According to PBEsol ΔSCF on r2SCAN+rVV10 geometries, a Zr atom (bonded to 4 Cl) of gaseous zirconium tetrachloride (ZrCl4) (isolated molecule) (remark: its lab check passed, but lacked some of these elements; its calibration, in a metal, may not carry over; less sure for a transition metal in a compound) has a core-level Zr 3d5/2 binding energy (from the vacuum level, calibrated to one measured line) of 188.95 eV. According to r2SCAN+rVV10, a free-standing (100) film of 8 cation layers cut from rock salt (Fm-3m) GaN (bare) (remark: not checked against measurements) has a spacing between cation layers 1 and 2 (counted from the surface, mean of both faces) of 2.053 Å, a spacing between cation layers 2 and 3 (counted from the surface, mean of both faces) of 2.117 Å, a spacing between cation layers 3 and 4 (counted from the surface, mean of both faces) of 2.104 Å and a spacing between cation layers 4 and 5 (counted from the surface, mean of both faces) of 2.107 Å. According to r2SCAN on r2SCAN+rVV10 geometries, a P atom (bonded to 2 H and C) of gaseous (tert-butyl)phosphine (PH2(tBu)) (isolated molecule) has a Bader charge of P (ground state) of 1.31 e and a Bader charge of P (with the core hole, counting its charge) of 0.36 e. At the LDA level, perovskite BaZrO3 ((110) film at -2% biaxial strain, space group Imma, pseudocubic axes a ≤ b) (remark: not checked against measurements) shows a lattice constant a of 4.139 Å, a lattice constant b of 4.139 Å, a lattice constant c of 4.063 Å, a volume per formula unit of 69.57 Å³, a mean bond angle at the anions that join octahedra of 167.5 degrees and a largest deviation of a cell angle from 90° of 2.1 degrees. According to ωB97M-V/SMD//B3LYP-D4, the aqueous cleavage of the Ge-Si bond of Ge(OH)3-SiH3 (a cluster model of SiGe) by HF (3 further explicit waters, etchant at 1 mol/L, associative path) (remark: this method missed its lab check; the change with temperature is unreliable; ωB97M-V's barriers for Ge and SiGe are far above those from measured etch rates) has a Gibbs energy barrier at 80 °C (largest rise from the reactants or any minimum reached first) of 180.1 kJ/mol and a log10 of the Eyring rate per bond in s⁻¹ (80 °C, 1 mol/L of etchant) of -13.8. According to HSE06 on r2SCAN geometries, an In atom (bonded to 6 O; 3.57 Å from the defect) at interstitial H (charge -1; as H on metal; nearest metals Ga at 1.7 Å, Ga at 1.8 Å, In at 2.7 Å, Zn at 3.0 Å and Ga at 3.3 Å) in amorphous In-Ga-Zn oxide (In:Ga:Zn = 2:1:2) (remark: such values missed their lab check, which had only other elements; a learned potential made the glass; usually not the lowest form at this charge) has a quadrupole coupling C_Q of ¹¹⁵In of 180 MHz. According to r2SCAN, V_O near the a-HfO2/a-InGaZnO4 interface (6.4 Å into the amorphous InGaZnO4 from interface 1, at a site bonded to 1 Ga + 2 In + 1 Zn, Fermi level at the VBM of amorphous InGaZnO4, against O2 molecules) (remark: one site in one model; the defect moves or rebonds away from this site; not converged with the cell's size; a lower structure may be missing; not checked against measurements) has a formation energy (charge +2) of -0.42 eV. At the r2SCAN level, Se on O's site in α-quartz SiO2 [P3221] (net spin 1 μB at charge +1 and 0 μB at charge 0) (remark: such values missed their lab check) shows a relaxation energy (charge +1, from the geometry of charge 0) of 0.92 eV, a Huang Rhys factor (charge +1, from the geometry of charge 0) of 18, an effective phonon energy (charge +1, along the +1/0 configuration coordinate) of 39 meV, a relaxation energy (charge 0, from the geometry of charge +1) of 0.98 eV, a Huang Rhys factor (charge 0, from the geometry of charge +1) of 18 and an effective phonon energy (charge 0, along the +1/0 configuration coordinate) of 43 meV. At the PBEsol ΔSCF on r2SCAN+rVV10 geometries level, a Si atom (in C3H9Si; bonded to 3 C, and to O of the surface) of reacted SiMe3(OMe) (split into C3H9Si (on O) and CH3O (on Hf)) on HfO2(-111) (monoclinic, hydroxylated, 2.3 terminal OH nm⁻² + 2.3 bridging OH nm⁻²) (coverage 0.76 per nm²) (remark: not checked against measurements; other products may be lower) shows a core-level Si 2p3/2 binding-energy shift (relative to Si bonded to O and 3 C in gaseous SiMe3(OMe)) of -0.18 eV. At the r2SCAN+rVV10 on rev-vdW-DF2 geometries level, an ordered monolayer of the phosphonic acid C6H7O3P (R-PO(OH)2 → RPO3* + H2, R = phenyl) on bare Cu(100) (3.94 molecules per nm², 2 per cell) (remark: this kind of calculation missed its lab check; such changes were mostly too negative) shows a change in work function on coating of -0.19 eV. At the r2SCAN+rVV10 level, a shorted capacitor of polar (Pca21) HfO2 (111) between Si-ended CoSi2(111) electrodes (6 cation planes thick, fluorite-type CoSi2 strained to fit the film, abrupt single-domain model, polarization counted from cubic fluorite) (remark: not checked against measurements; the electrode is strained by up to 5.3%) shows an out-of-plane polarization in the film's middle as a share of the bulk's of 110 %. At the r2SCAN level, an O atom (bonded to 2 In and 1 Ga; 2.91 Å from the defect) at an O vacancy (charge 0; the missing O was bonded to 1 In, 1 Ga and 1 Zn; nearest metals Ga at 1.5 Å, In at 1.9 Å, Zn at 2.5 Å, Ga at 3.4 Å and Zn at 3.5 Å) in amorphous In-Ga-Zn oxide (In:Ga:Zn = 2:1:1) (remark: such values missed their lab check; a learned potential made the glass) shows a quadrupole coupling C_Q of ¹⁷O of 3.26 MHz and a field-gradient asymmetry η of 0.42. At the r2SCAN+rVV10 level, (3-aminopropyl)triethoxysilane adsorbed on amorphous Si3N4 with 4.3 NH2 and 4.3 NH per nm² (coverage 0.43 per nm², intact) (remark: not checked against measurements; one small patch, and a learned potential made the glass; the surface is metastable, as it has a lower form; a bond of the surface opens) shows an adsorption energy (negative if bound) of -1.27 eV. According to RPBE on r2SCAN+rVV10 geometries, Y single atom on freestanding graphene with a one-hexagon pore whose 6 edge atoms are singly passivated by H (remark: the same calculation in r2SCAN+rVV10 missed its lab check) has a binding energy (at its deepest site, against the free atom, positive if bound) of 1.51 eV, an energy relative to the free atom (at the transition state for passing through) of -0.39 eV, an energy relative to an adatom on the pristine sheet (at its deepest site) of -0.56 eV and an energy relative to an adatom on the pristine sheet (at the transition state for passing through) of 0.56 eV. At the r2SCAN+rVV10 level, Br adsorbed on clean TiN(100), coverage 1.4 nm⁻² (0.71 nm² cell) shows a work function of 4.38 eV and a change in work function from the unmodified surface of 1.57 eV. At the ωB97M-V//ωB97X-D3(BJ) level, the gas-phase dissociative electron attachment e⁻ + Mg(vinyl)Cl → Mg(vinyl) + Cl⁻ (remark: not checked against measurements) shows a thermochemical threshold energy at 0 K of 1.37 eV. At the LAK on r2SCAN geometries level, a Zn atom (neighbours O at 1.85, 1.90 and 2.06 Å; nearest metal Ga at 2.97 Å; 6.06 Å from the defect) at an O vacancy (charge +1; the missing O was bonded to 2 In and 1 Ga; nearest metals In at 2.4 Å, In at 2.5 Å, Ga at 3.1 Å, Ga at 3.1 Å and In at 3.5 Å) in low-density amorphous InGaZnO4 (5.24 g/cm³) (remark: not checked against measurements; a learned potential made the glass; the isotropic part lacks core polarization; this form is never the stable one in HSE06) shows an isotropic ⁶⁷Zn hyperfine coupling of 65.9 MHz, a principal ⁶⁷Zn hyperfine value (smallest in size) of 56.3 MHz, a principal ⁶⁷Zn hyperfine value (middle in size) of 62.2 MHz and a principal ⁶⁷Zn hyperfine value (largest in size) of 79.2 MHz. At the HISS level, an O-vacancy defect with 2 added H near the interface of amorphous SiO2 on amorphous InGaZnO4, model 2 (3.2 Å into the amorphous InGaZnO4 from interface 1) (remark: one site in one model; a nearby site is lower; a lower state of another sort isn't counted; a lower structure may be missing; the passivant doesn't stay bonded at the defect; not checked against measurements) shows a binding energy (positive if bound) relative to 2 free H atoms (charge +2 before and after) of 6.32 eV. According to r2SCAN+rVV10, single Pt atom on freestanding 1H-WSe2 monolayer with one Se vacancy in the top Se layer (where it lands from below) has a Bader charge of Pt of -0.16 e, a Hirshfeld moment of Pt of 0.00 μB, a net spin moment of 0 μB, a shortest Pt-Se distance of 2.38 Å and a shortest Pt-W distance of 2.73 Å. According to RPBE//r2SCAN+rVV10, the ligand transfer F* + GaCl3 → Cl* + GaFCl2, which hands Cl to a top Al atom (originally bonded to 5 F) on five-coordinate site of α-AlF3(01-12) (1.92 nm² cell) (remark: not checked against measurements) has an adsorption energy before reaction (negative if bound) of -0.12 eV. At the transition-state theory on r2SCAN-D4//PBE0-D3(BJ) level, the gas-phase reaction Zr(NMe2)4 + NH3 → Zr(NH2)(NMe2)3 + HNMe2 (remark: not checked against measurements; the saddle lies below the separated products; the barrier from the reactants' complex may be much higher) shows a log10 of the rate per molecule in s⁻¹ under 100 Pa of the co-reactant (200 °C) of 0.7, a log10 of the rate per molecule in s⁻¹ under 100 Pa of the co-reactant (300 °C) of 1.0 and a log10 of the rate per molecule in s⁻¹ under 100 Pa of the co-reactant (400 °C) of 1.2. According to optB88-vdW//r2SCAN+rVV10, the reaction [C2H3O2]* + HfCp(OMe)3 → OMe* + [C2H3O2]Hf(C5H5)(OMe)2* (HfCp(OMe)3 = (cyclopentadienyl)trimethoxohafnium) at a full inhibitor layer of acetic acid (bound by AcOH → C2H3O2* + ½ H2; 7.6 per nm²), less one molecule per cell, on clean (0001) facet of Ru (1.57 nm² cell) (remark: not checked against measurements; from a constrained structure, not a true saddle) has a transition-state energy (relative to the separated reactants) of 0.11 eV and an activation barrier (from the adsorbed state) of 1.07 eV. According to r2SCAN, F_O in amorphous In-Zn oxide (In:Zn = 1:1) (at an O site originally bonded to In at 2.10 Å, In at 2.14 Å, In at 2.17 Å, In at 2.18 Å, Fermi level at the conduction band minimum, against ½F2 and ½O2) (remark: a learned potential made the glass; not checked against measurements; one site in one model) has a formation energy (charge +1) of -1.31 eV. According to CCSD(T)//ωB97X-D3(BJ), the gas-phase dissociative ionization e⁻ + YH(NHMe)2 → YH(NHMe) + NHMe⁺ (rearranged) + 2 e⁻ (remark: not checked against measurements) has a thermochemical threshold energy at 0 K of 9.93 eV. According to r2SCAN+rVV10, the removal of one surface atom as NH3(g) on AlN(10-10), with one NH2 on each top Al and one H on each top N, after adsorbing 2.2 HCl per nm² (0.93 nm² cell) (remark: not checked against measurements; an upper bound) has a removal energy (at the easiest site found, with any ligands taken from the surface) of 0.87 eV. At the PBEsol on r2SCAN geometries level, slip by 1/6[11-2] on (111) in Ir [Fm-3m] (under 3% compressive strain along the plane's normal, counting the work against that constant stress) (remark: not checked against measurements) shows a unstable stacking fault energy (relaxed only along the normal) of 893 mJ/m² and a fault energy after the whole slip (relaxed only along the normal) of 388 mJ/m². At the PBE0-D3(BJ)//ωB97X-D3(BJ) level, gaseous SiOCl (name: chlorooxosilicon) shows an adiabatic ionization energy of 9.43 eV. According to HSE06 on r2SCAN geometries, the coherent twin boundary on (111) in Si [Fd-3m] (remark: not checked against measurements) has a fault energy of 19.0 mJ/m². At the r2SCAN+rVV10 on rescaled rev-vdW-DF2 geometries level, subsurface Cl interstitial at the Si-terminated NiSi2(111) surface (2.0 Cl atoms/nm², most stable site 2.58 to 5.16 Å deep) (remark: the same calculation in rev-vdW-DF2 missed its lab check on pure metals; a whole plane shifted sideways, so it may depend on the slab's size) shows an absorption energy (Cl taken from gaseous HCl minus ½ H2, negative if exothermic) of 6.15 eV and an energy relative to Cl on the surface of 7.56 eV. At the ωB97M-V//ωB97X-D3(BJ) level, gaseous MoF2 (name: molybdenum difluoride) (remark: not checked against measurements) shows a vertical ionization energy of 8.83 eV, an adiabatic ionization energy of 8.67 eV and a vertical electron affinity of 1.06 eV. According to r2SCAN+rVV10, HfO2 + 12.5 at.% Gd + 12.5 at.% Ta (cation basis), orthorhombic Pbca, antipolar (stress-free, one quasi-random Hf24Gd4Ta4O64 cell) has an effective coordination number of Gd of 6.8, a mean bond length of Gd of 2.282 Å, an effective coordination number of Hf of 6.8, a mean bond length of Hf of 2.137 Å, an effective coordination number of Ta of 6.6 and a mean bond length of Ta of 2.047 Å. At the r2SCAN-D4//ωB97X-D3(BJ) level, the gas-phase dissociative electron attachment e⁻ + SbH2(OEt) → SbH(OEt) + H⁻ (remark: not checked against measurements) shows a thermochemical threshold energy at 0 K of 1.99 eV.